Calculations on Ba3SnS4 (space group Pmm2) (under 2 GPa) with DFT-PBEsol (remark: doubtful) yield an average ε_∞ of 7.665 and a polarization-averaged long-wavelength refractive index of 2.768. Calculations on ScMnCuPt (space group F-43m) with HISS yield an elastic stiffness constant C44 of 69.40 GPa, a maximum local spin moment of 4.550 μ_B and a VRH Poisson's ratio of 0.333. Calculations on NiW3B4 (space group Cm) with DFT-PBEsol (remark: without LO-TO splitting) yield a highest phonon wavenumber at q = 0 (without LO–TO splitting) of 762 cm⁻¹. Calculations on TaIrRhAl (space group R3m) with DFT-r2SCAN yield an atomic volume of 15.0 A^3/atom.